{"compound": "tetragonal CaSiAs2", "space_group": "#122", "method": "r2SCAN", "density ρ [g/cc]": 3.75, "decomposition energy ΔEd (compound minus competing phases) [meV/atom]": 74, "cohesion energy [eV per atom]": 3.81}
{"compound": "monoclinic Ti3Zr3Sr4O16", "space_group": "#5", "method": "r2SCAN", "density ρ [g/cc]": 5.04, "decomposition energy ΔEd (compound minus competing phases) [meV/atom]": 47, "cohesion energy [eV per atom]": 6.72}
{"compound": "monoclinic Sn(SO4)2 (tin(IV) sulfate)", "space_group": "#14", "method": "r2SCAN", "density ρ [g/cc]": 3.58, "decomposition energy ΔEd (compound minus competing phases) [meV/atom]": 8, "cohesion energy [eV per atom]": 4.34}
{"compound": "monoclinic In4HgGe4Si5As6", "space_group": "#9", "method": "r2SCAN", "density ρ [g/cc]": 5.23, "decomposition energy ΔEd (compound minus competing phases) [meV/atom]": 96, "cohesion energy [eV per atom]": 3.39}
{"compound": "orthorhombic Sn5Ru8Ta3", "space_group": "#65", "method": "r2SCAN", "density ρ [g/cc]": 12.55, "decomposition energy ΔEd (compound minus competing phases) [meV/atom]": 27, "cohesion energy [eV per atom]": 5.92, "DOS(EF) [per eV per atom]": 0.33}
{"compound": "monoclinic Al2Cu2SeS3", "space_group": "#5", "method": "r2SCAN", "density ρ [g/cc]": 3.88, "decomposition energy ΔEd (compound minus competing phases) [meV/atom]": 5, "cohesion energy [eV per atom]": 4.21}
{"compound": "tetragonal InLaPo", "space_group": "#129", "method": "PBEsol", "density ρ [g/cc]": 8.12, "decomposition energy ΔEd (compound minus competing phases) [meV/atom]": 100, "DOS(EF) [per eV per atom]": 0.54}
{"compound": "red zinc diphosphide", "method": "r2SCAN", "density ρ [g/cc]": 3.59, "decomposition energy ΔEd (compound minus competing phases) [meV/atom]": -122, "cohesion energy [eV per atom]": 3.08, "measured": "density = 3.51 g/cm³ (tetragonal)"}
{"compound": "hexagonal Ga3Ni2CoTi3", "space_group": "#190", "method": "r2SCAN", "density ρ [g/cc]": 7.20, "cohesion energy [eV per atom]": 4.62, "DOS(EF) [per eV per atom]": 0.429}
{"compound": "orthorhombic Ta (tantalum)", "space_group": "#51", "method": "r2SCAN", "density ρ [g/cc]": 16.57, "decomposition energy ΔEd (compound minus competing phases) [meV/atom]": 51, "cohesion energy [eV per atom]": 7.92, "DOS(EF) [per eV per atom]": 1.12, "measured": "Ta (Im-3m): cohesive energy = 8.1 eV per atom (0 K); Ta (cubic, Im-3m): density = 16.6 g/cm³"}
{"compound": "Pb13Bi10Te15", "space_group": "R3m", "method": "r2SCAN+rVV10", "density ρ [g/cc]": 8.54, "decomposition energy ΔEd (compound minus competing phases) [meV/atom]": 39, "cohesion energy [eV per atom]": 3.04, "DOS(EF) [per eV per atom]": 0.25}
{"compound": "rhombohedral Ag2PtF", "space_group": "#160", "method": "r2SCAN", "density ρ [g/cc]": 12.05, "decomposition energy ΔEd (compound minus competing phases) [meV/atom]": 81, "DOS(EF) [per eV per atom]": 0.43}
{"compound": "tetragonal ZrSiTe (zirconium silicon telluride)", "space_group": "#129", "method": "PBEsol", "density ρ [g/cc]": 6.57, "decomposition energy ΔEd (compound minus competing phases) [meV/atom]": -58, "DOS(EF) [per eV per atom]": 0.10, "measured": "density = 6.309 g/cm³ (tetragonal, X-ray density from lattice parameters)"}
{"compound": "CoGe", "space_group": "Pnma", "method": "r2SCAN", "density ρ [g/cc]": 8.37, "decomposition energy ΔEd (compound minus competing phases) [meV/atom]": -83, "cohesion energy [eV per atom]": 4.41, "measured": "CoGe (Ni3Sn4 type, C2/m): density = 8.24 g/cm³ (pycnometric)"}
{"compound": "Ti7C6", "space_group": "P-1", "method": "r2SCAN", "density ρ [g/cc]": 4.74, "decomposition energy ΔEd (compound minus competing phases) [meV/atom]": 1, "cohesion energy [eV per atom]": 7.02, "DOS(EF) [per eV per atom]": 0.24}
{"compound": "orthorhombic Pt3IrSi2", "space_group": "#31", "method": "r2SCAN", "density ρ [g/cc]": 15.25, "decomposition energy ΔEd (compound minus competing phases) [meV/atom]": -34, "cohesion energy [eV per atom]": 6.37, "DOS(EF) [per eV per atom]": 0.16}